Computed values

compound & symmetry & case & method & remark & result \\
\hline
monoclinic ordered In0.5Ga0.125Al0.375P & #8 & neutral indium vacancy (V_In) (site 3 of 3), 32 atoms per supercell & r2SCAN & doubtful & net spin magnetization integrated over the cell 1 μ_B \\
cubic BaPt4In & #216 & neutral indium vacancy (V_In), 24 atoms per supercell & PBEsol & - & D(E) averaged from about 0.4 eV below to about 0.4 eV above EF 0.429 states/eV per atom \\
rhombohedral ordered Mg0.25Cd0.5Zn0.25S & #160 & (11-20) face, 10.0 Å thick film & HSE06 & - & surface energy 0.4 J/m^2 \\
triclinic ordered Zr4Zn0.5Cd1.5O & #1 & - & SevenNet-0 (machine-learned potential) & doubtful: it relaxed to a cell whose proportions differ from the given one's by over 8% & bulk modulus B 73 GPa \\